With vdW-DF-cx, we obtain for orthorhombic Ga4 Ta3 Zr3 (space group Amm2) (remark: doubtful: it includes the strain energy of another functional's geometry) an enthalpy of formation of -0.4 eV/atom. With PBE0@PBE, we obtain for CsCdAs3O6 (space group R3) a calculated band gap of 4.5 eV. Calculations on rhombohedral Co2 K1 O3 Rb1 (space group R-3m) (cell parameters taken from KRbSn2O3) with PBEsol yield a net magnetic moment μ of 0.4 μ_B/atom. With rev-vdW-DF2, we obtain for orthorhombic B1 N2 Sc1 (space group Pmm2) an electron effective mass of 0.53 m0. Calculations on MnTlNiO4 (space group Imma) with PBE+U yield an a-axis lattice constant of 6.357 Å, a cell parameter along the b axis of 6.401 Å and a cell parameter along the c axis of 8.541 Å. Calculations on Fe2CoNi (space group P2/m) (+2% uniaxial strain along [010]) with LDA (VWN) yield a calculated band gap of 0.0 eV. With r2SCAN, we obtain for tetragonal ordered CsSnCl1.5Br1.5 (space group P-4m2) (remark: doubtful: it includes the strain energy of another functional's geometry) an enthalpy of formation of -1.5 eV/atom. Calculations on A-type yttria ((11-20) plane strained biaxially by +1%) with MS2 yield an energy relative to the unstrained structure of 1.496 meV per atom and a mean in-plane stress σ∥ (positive = tensile) of 2.015 GPa. Calculations on Ag2SnWS6 (space group R3) with PBE (remark: doubtful) yield a density of electronic states g(E) within roughly 0.2 eV on either side of the Fermi level of 0.273 states/eV per atom. Calculations on tetragonal ordered Ba0.5Ca0.5TiO3 (space group P4mm) with PBE (remark: doubtful) yield a hole eff. mass (directional harmonic avg.) of 1.398 m0, a ν_VRH of 0.250 and a polycrystalline longitudinal sound velocity of 5.225 km s⁻¹. Experimentally, WO2 (P21/c) has a density of 11.05 g/cm³. Calculations on rutile tungsten dioxide (space group P42/mnm) with PBEsol (remark: doubtful) yield a calculated density of 10.86 g/cm3, an a-axis lattice constant of 4.965 Å and a mean bond length between the W site and its 6 nearest neighbours of 2.018 Å. With PBE, we obtain for Mn4SiGe3 (space group R3) (-3% biaxial strain in the (11-20) plane) (remark: doubtful: the run may have ended in a false, metastable or unconverged electronic or spin state) a calculated density of 7.865 g/cm3, an avg. NN distance rNN of 2.338 Å, a shortest Ge–neighbor distance in the first coordination shell of 2.336 Å, a d_max from Ge to its first coordination shell of 2.935 Å and a (11-20) out-of-plane strain of 0.142 %.